GaAl4Sb5 (Imm2) by PET-MAD-S 1.6 (machine-learned potential) -> volume per atom 29.4 Å3/atom
Nb3MoCrN5 (P3m1), substitutional sulfur impurity at the nitrogen site (site 3 of 5), 20% S by DFT (PBE) -> density of states within about 0.4 eV of the Fermi energy 0.573 states/eV per atom
Ni2Ge (P6_3/mmc) by DFT (PBE) -> enthalpy of formation -0.28 eV atom⁻¹ [experiment: Ni2Ge (Pnma): formation enthalpy -26.3 kcal/mol (298 K)]
RuRh (R-3m), (11-20) surface, 5.4 Å film by DFT (PBE) -> vacuum work function 4.70 eV